Computed values

compound & symmetry & case & method & remark & result \\
\hline
KGaSnS₄ (potassium gallium tin sulfide) & I4̄ & - & PBEsol+D3(BJ) & - & lowest optical phonon at the zone centre (negative if imaginary) 67.08 cm⁻¹ \\
BaPd₄O₈ (barium palladium oxide) & R3̄m & - & SevenNet-l3i5 (machine-learned potential) & - & volume 16.2 Å³/atom \\
RbCl₂ (rubidium chloride) & I4/mmm & -1.5% biaxial strain in the (110) plane & r²SCAN & - & volume 34.2 Å³/atom \\
diplatinum silicide & P6̄2m & +3.38% shear strain between [0001] and [1-100] & SCAN+rVV10 & - & theoretical band gap 0.00 eV \\
krypton & R3̄m & - & PET-OMat-S (machine-learned potential) & doubtful: it includes the strain energy of another functional's geometry & energy relative to the hcp structure -0.49 meV/atom \\
rhombohedral double perovskite Ba₂BiTaO₆ & - & at 2 GPa & PET-OMAD-S (machine-learned potential) & - & volume 15.3 Å³/atom \\
HfV₂C₂ (hafnium vanadium carbide) & C2 & - & v2-sregTM & - & theoretical band gap 0.00 eV \\
monochlorogermane & Cmc2₁ & at 1 GPa & r²SCAN+D3(BJ) & - & volume 14.3 Å³/atom \\
manganous oxide & Cm & - & PBEsol & - & magnetic moment 0.00 μB/atom \\
As1 Cl1 Te1 & - & 2D slab & GLLB-SC & - & theoretical smallest direct gap 3.078 eV \\
Zr-Al compound Zr₅Al₃ & I4/mcm & -2.25% uniaxial strain along [001], other dimensions held & PBEsol & doubtful: the average over energy may be far from the value at the Fermi level itself, and can even change the other way & density of states within about 0.4 eV of the Fermi level 1.087 states/eV per atom \\
VCrB₂ (vanadium chromium boride) & Cm & - & SevenNet-0 (machine-learned potential) & - & shear modulus (Hill average) 102.0 GPa; Young's modulus (Hill average) 273.7 GPa; highest zone-centre vibration of the computed cell 786.6 cm⁻¹; energy relative to the C2/m order -0.401 meV/atom; Poisson's ratio (Hill average) 0.342; longitudinal speed of sound in a polycrystal 8.480 km/s \\
Mg-Ga compound MgGa₃ & Pm3̄m & - & HSE06 & - & volume 18.2 Å³/atom \\
Fe-Co-Cd compound Fe₁₄CoCd & Cmmm & +1.2% biaxial strain in the (001) plane & PBEsol & - & density of states within about 0.4 eV of the Fermi level 0.931 states/eV per atom; spin polarisation near the Fermi level 6.98 %; largest spin moment on one atom 2.408 μB; mean in-plane stress, positive in tension 3.697 GPa \\
BaIr2In5 & Immm & - & LDA & - & density of states within about 0.2 eV of the Fermi level 0.503 states/eV per atom \\
ZrTiS₆ (zirconium titanium sulfide) & P1̄ & - & LDA & doubtful: it includes the strain energy of another functional's geometry & formation energy -1.35 eV/atom \\